ordered WS0.5Se1.5, 2D form
functional: HSE06@PBE
calculated smallest direct gap: 2.058 eV